Computed values

According to r²SCAN, monoclinic In8Ge7O24(CO4) in Cm (no spin) has a ρ of 5.69 g/cm³ and a cohesive energy Ec of 4.77 eV atom⁻¹.

At the r²SCAN level, hexagonal ScZr2N2Te in P63/mmc shows a formation energy per atom of -1.50 eV atom⁻¹.

According to r2SCAN+rVV10, orthorhombic ScZr5ZnSb in Immm has a bulk modulus K of 100 GPa.

According to r²SCAN, monoclinic ZrTaVIr3Sn2Bi in Cm has a formation energy per atom of -0.56 eV atom⁻¹.

According to r²SCAN, tetragonal Sc2Zr3N5 in I4/mmm has a net magnetic moment μ of 0.00 μ_B/atom.

At the HSE level, W6MoSi14N28 in R3 shows a computed fundamental gap including spin–orbit effects of 2.52 eV.

At the HSE level, trigonal LaYTeO6 in P321 shows a computed band gap Eg of 5.17 eV.

According to r2SCAN+rVV10, trigonal Sr2Mg12Mn4Rh9Pd8 in P-3m1 has an atomic volume of 16.8 Å3/atom.

According to GGA-PBEsol, tetragonal YNiSi in I41md has a ρ of 5.52 g/cm³, a signed distance to the hull of all other phases (positive above) of 23 meV/atom and a N(EF) of 0.68 per eV per atom.

According to r²SCAN, rhombohedral Pd3PtAl3Ge in R3 has a formation energy per atom of -0.82 eV atom⁻¹.

At the r²SCAN level, cubic Ti8N7 in Fm-3m shows an atomic volume of 10.1 Å3/atom.

According to r2SCAN+rVV10, monoclinic ordered K0.5Na0.5BiTiO4 in P21 has a me* of 1.18 m_0.

At the r²SCAN level, rhombohedral RbLuO2 in R-3m shows a bulk modulus K of 94 GPa.

According to r²SCAN, a (110)-oriented cubic Ir4Zn3Ga surface in Im-3m has a meta-GGA (r2SCAN) adsorption energy for *H of -0.72 eV, an OH adsorption energy (r2SCAN) of 0.09 eV and an atomic hydrogen adsorption energy minus OH adsorption energy from the r²SCAN meta-GGA of -0.81 eV.

At the r2SCAN+rVV10 level, tetragonal KNaMgSnSe4 in P422 shows an atomic volume of 25.9 Å3/atom.

At the r²SCAN level, monoclinic NaAcMnWO6 in Pc shows a computed band gap Eg of 1.48 eV.